DFT results

[r²SCAN+D4] HfSiTe (P4/nmm): ρ_calc = 8.24 g/cm3, decomposition energy ΔEd (compound minus competing phases) = -18 meV per atom, total density of states (TDOS) at EF = 0.21 per eV per atom [expt.: density = 8.47 g/cm³ (calculated from lattice parameters)]
[r2SCAN] CuV4O10 (C2/m), (001) surface: γ_surf = 0.2 J/m²
[r2SCAN] Li4BaCa2Si2N6 (C2/m): r2SCAN electronic dielectric constant = 4.81
[r2SCAN] tetragonal ZrZnGa2 (212) (P4/mmm, no. 123): γ_surf = 1.5 J/m²
[r2SCAN] CaNb2O6 (P21/c): net spin moment = 0.0 Bohr magnetons per atom
[HSE06] tetragonal Lu2UZrO8 (I-4, no. 82): volume = 12 A^3/atom
[r²SCAN+rVV10] SnSi9 (P2/c): elastic shear modulus = 62 GPa, Young's modulus E = 151 GPa
[HSE06] Sr24AgSi7O8 (Pm): theoretical Eg = 0.6 eV
[r2SCAN] Ta5Ni13Pd2 (I4/mmm): bulk modulus B0 = 241 GPa
[HSE06 with spin-orbit coupling where it matters, over all directions] tetragonal Ag2CdO4 (I41/amd, no. 141): electron effective mass m* = 1.19 m₀
[HSE06] trigonal Mg7Be16N15 (P-31m, no. 162): theoretical Eg = 2.3 eV
[HSE06] tetragonal niobium oxyphosphate (P4/n, no. 85): theoretical Eg = 5.0 eV
[r²SCAN+U+rVV10] Ba3Ti2O6(O2) (Cm), (100) surface: γ_surf = 0.7 J/m²
[r2SCAN] tetragonal ScZr4N5 (I4/m, no. 87): volume = 12 A^3/atom
[r2SCAN] monoclinic TiTaFeCoAs2 (111) (P21/m, no. 11): work function φ = 4.4 eV
[r2SCAN] monoclinic RbSc4Zr3N8 (C2/m, no. 12): volume = 13 A^3/atom